clean (110) face of InP, neutral Si atom on In's site, 1.47 nm² cell | rev-vdW-DF2//r²SCAN+rVV10 (remark: r2SCAN+rVV10 missed its lab check; may include the trapping of the dopant's carrier) | E_seg(6→surface), negative = favourable -0.47 eV | segregation energy, 6th atomic layer → 2nd atomic layer (negative = favourable) -0.48 eV | segregation energy from the sixth atomic layer to the third atomic layer, negative if favourable -0.31 eV | E_seg, 6th → 4th layer (negative if favorable) -0.05 eV
clean (110) face of AlAs, neutral Sb atom on As's site, 1.36 nm² cell | r²SCAN+rVV10 (remark: this method missed its lab check) | E_seg(6→surface), negative = favourable -0.45 eV | segregation energy, 6th atomic layer → 2nd atomic layer (negative = favourable) -0.07 eV | segregation energy from the sixth atomic layer to the third atomic layer, negative if favourable -0.09 eV | E_seg, 6th → 4th layer (negative if favorable) -0.02 eV
clean (110) face of InAs, neutral Te atom on As's site, 1.57 nm² cell | HSE06-D3(BJ)//r²SCAN+rVV10 (remark: r2SCAN+rVV10 missed its lab check; its electronic state is in doubt; may include the trapping of the dopant's carrier) | E_seg(6→surface), negative = favourable -0.87 eV | segregation energy, 6th atomic layer → 2nd atomic layer (negative = favourable) -0.27 eV | segregation energy from the sixth atomic layer to the third atomic layer, negative if favourable -0.15 eV | E_seg, 6th → 4th layer (negative if favorable) 0.02 eV
clean (110) face of InAs, neutral Sb atom on As's site, 1.57 nm² cell | rev-vdW-DF2//r²SCAN+rVV10 (remark: r2SCAN+rVV10 missed its lab check) | E_seg(6→surface), negative = favourable -0.32 eV | segregation energy, 6th atomic layer → 2nd atomic layer (negative = favourable) -0.05 eV | segregation energy from the sixth atomic layer to the third atomic layer, negative if favourable -0.07 eV | E_seg, 6th → 4th layer (negative if favorable) -0.01 eV
clean (10-10) face of AlN, neutral As atom on N's site, 1.23 nm² cell | ωB97M-V//r²SCAN+rVV10 (remark: r2SCAN+rVV10 missed its lab check) | E_seg(6→surface), negative = favourable -4.00 eV | segregation energy, 6th atomic layer → 2nd atomic layer (negative = favourable) -1.32 eV | E_seg, 6th → 4th layer (negative if favorable) -0.09 eV